Simulation summary

amorphous In-Ga-Zn oxide (In:Ga:Zn = 3:2:1), In atom (bonded to 6 O; 3.80 Å from the defect) at an O vacancy holding one H (charge -1; as H on metal; the missing O was bonded to 3 In and 1 Ga; nearest metals Ga at 1.6 Å, In at 1.7 Å, In at 2.3 Å, In at 2.5 Å and Ga at 3.7 Å)
functional: r2SCAN
remark: not checked against measurements; a learned potential made the glass; it may ionize in a larger cell; metals trap two of the electrons, and in HSE06 such forms are almost never as stable as charge +1; without the cell's charged background, about 0.2 eV higher per unit of positive charge; with the core hole its sign may differ
initial-state In 1s binding-energy shift (relative to its element's mean in the defect-free film): -0.03 eV
initial-state In 1s binding-energy shift (relative to the same atom without the defect): -0.05 eV